Simulation summary

Compound, Space group, Case, Functional, Remark, Result
bare (111)-oriented palladium surface, -, "N atom (in C6H18N3Si; bonded to 2 C and Si) of reacted SiH(NMe2)3 (split into C6H18N3Si (on Pd) and H (on Pd)), at a coverage of 0.95/nm²", r²SCAN on r²SCAN+rVV10 geometries, other products may be lower, "Bader charge of N (ground state) -1.54 e; Bader charge of N (with the core hole, counting its charge) -1.32 e; adsorbate's gain of Bader electrons with the core hole (which overstates the charge transfer) 0.68"
h-BN, "P63/mmc, No. 194", "N_B-H_i complex, +1 charge state, lattice parameters fixed at experimental values", r²SCAN, -, Bader charge of N (one atom 0.5 Å from the defect's centre) -0.18 e; Bader charge of N (mean over 3 atoms 1.7 Å from the defect's centre) -1.38 e; Bader charge of N (one atom 2.4 Å from the defect's centre) -2.20 e; Bader charge of B (mean over 6 atoms 2.7 Å from the defect's centre) 2.22 e; Bader charge of B (one atom 2.8 Å from the defect's centre) 2.21 e; Bader charge of B (mean over 2 atoms 2.9 Å from the defect's centre) 2.21 e
bare (0001) β-Si3N4, -, "surface N atom (bonded to 2 Si, and to C of the adsorbate; 0.3 Å below the adsorbate-free surface's top heavy atom; one of 2 alike) beside intact adsorbed Mo(CO)6, at a coverage of 0.67/nm²", r²SCAN on r²SCAN+rVV10 geometries, "the surface is metastable, as it has a lower form; at best metastable, as a reacted form is lower", "Bader charge of N (ground state) -1.91 e; Bader charge of N (with the core hole, counting its charge) -1.54 e; range of the initial-state N 1s shifts over the like atoms (highest less lowest) 0.15 eV"
TaN(001)/a-HfO2/TaN(001) (+4.8 O/nm²), -, N atom (bonded to 1 Ta at 1.90 Å and 2 Hf at 2.19 Å; 0.1 Å from the defect's centre; 1.9 Å into the amorphous HfO2 from the electrode's outer plane) at an O vacancy (2.0 Å into the amorphous HfO2 from the electrode's outer plane) in a stack, r²SCAN, "one small model of the interface; the stack has a lower, rebuilt form; includes a wider rearrangement of the stack; atoms move off their sites", Bader charge of N (ground state) -1.64 e; gain of electrons on the atom with a core hole (in the bands within about 1 eV of the Fermi level) 0.00
hydroxylated anatase TiO2 (001) facet with 4.7 singly coordinated OH groups per nm², -, "N atom (in C8H20N2Ti; bonded to 2 C and Ti; one of 2 alike) of the adsorbed product of the step O-H* + O-Ti(NEt2)3* → (O)2Ti(NEt2)2* + HNEt2 (earlier: Ti(NEt2)4 binds at O-H and loses NEt2 as HNEt2), at a coverage of 0.78/nm²", r²SCAN on r²SCAN+rVV10 geometries, the real surface's full reconstruction is left out; the product may have lower forms, "Bader charge of N (ground state) -1.22 e; Bader charge of N (with the core hole, counting its charge) -1.18 e; adsorbate's gain of Bader electrons with the core hole (which overstates the charge transfer) 0.27; range of the initial-state N 1s shifts over the like atoms (highest less lowest) 0.19 eV"
wurtzite AlN, P63mc, "Sc on Al's site next to Si on Al's site, charge -1, atom: N with 1 Si at 1.78 Å, 2 Al at 1.84 to 1.85 Å and 1 Sc at 2.14 Å, 1.8 Å from the defect", r²SCAN, -, Bader charge of N (ground state) -2.28 e; change in the Bader charge of N (from the perfect crystal) 0.12 e
(10-10) surface of GaN with one NH2 group bound to each outermost gallium atom and one hydrogen atom to each outermost nitrogen atom, -, "surface N atom (bonded to 3 H and Ga; donating an H bond to N, donating an H bond to O; 0.1 Å above the adsorbate-free surface's top heavy atom) beside reacted acetylacetone (enol) (split into C5H7O2 (with no bond to the surface) and H (on N)), at a coverage of 1.01/nm²", r²SCAN on r²SCAN+rVV10 geometries, other products may be lower, "Bader charge of N (ground state) -1.36 e; Bader charge of N (with the core hole, counting its charge) -1.35 e"
bare hexagonal La2O3(0001), -, "N atom (bonded to H and 2 Si, and to La of the surface) of intact adsorbed SiMe3(NHSiMe3), coverage 0.83 per nm²", r²SCAN on r²SCAN+rVV10 geometries, -, Bader charge of N (ground state) -1.97 e